First-principles data

According to HSE06, Cr on Ge's site in diamond-cubic Ge (Fd-3m) (at the measured lattice, charge 0, spin 1, about Td symmetry, nucleus: Ge with 4 Ge at 2.45 Å, 6.21 Å from the atom with the most spin, mean of 12 alike) (remark: may be spin-contaminated; the isotropic part lacks core polarization) has a ⁷³Ge hyperfine principal value A1 (ordered by increasing magnitude) of 1.51 MHz, a ⁷³Ge A-tensor principal component (second largest in magnitude) of 1.58 MHz and a largest-magnitude principal value of the ⁷³Ge hyperfine tensor of 3.29 MHz. According to HSE06, the nitrogen–nitrogen complex (N(O)–N(O)) in alpha-quartz germania (P3121) (charge -1, spin 1/2, about C1 symmetry, nucleus: Ge with 3 O at 1.74 to 1.77 Å and 1 N at 1.81 Å, 1.81 Å from the atom with the most spin) (remark: this charge is never the stable one; the isotropic part lacks core polarization) has a ⁷³Ge hyperfine principal value A1 (ordered by increasing magnitude) of 21.1 MHz, a ⁷³Ge A-tensor principal component (second largest in magnitude) of 22.2 MHz and a largest-magnitude principal value of the ⁷³Ge hyperfine tensor of 23.3 MHz.